Simulation summary

Crystal & Space group & System & Functional & Result \\
\hline
ordered Zr0.8Ti0.2C & R-3m, no. 166 & neutral Ti antisite on the Zr site (TiZr) (site 1 of 2), supercell size: 30 atoms & PBEsol & density of states within about 0.4 eV of the Fermi level 0.171 states/eV per atom \\
Ti4N & Cmmm, no. 65 & - & r2SCAN+rVV10+SOC & density of states within about 0.4 eV of the Fermi level 0.742 states/eV per atom \\
NiHfSi3 (100) & Cmmm, no. 65 & film 3.9 angstroms in thickness & r²SCAN & density of states within about 0.2 eV of the Fermi level 0.426 states/eV per atom \\
W2Nb (10-10) & P-3m1, no. 164 & film 15.6 angstroms in thickness & WC & work function 4.3 eV \\